First-principles data

crystal	symmetry	theory	remark	result
ordered Ga0.5In0.5P	P3m1	r2SCAN meta-GGA	-	enthalpy of formation -0.40 eV per atom
Ge1 Hg1 Se2	Pmn2_1	SCAN	doubtful: it relaxed to a cell whose proportions differ from the given one's by over 8%	computed E_gap 0.79 eV